When magnesium at the Σ3 (112)[1-10] symmetric tilt grain boundary in fcc iridium (most stable solute configuration, Γ = 1/0.72 atoms/nm²) is calculated with r2SCAN, the shortest Mg-Ir distance from the solute is 2.69 Å, the Bader charge of the Mg solute is 1.64 e and the Voronoi volume of the Mg solute is 14.4 Å³.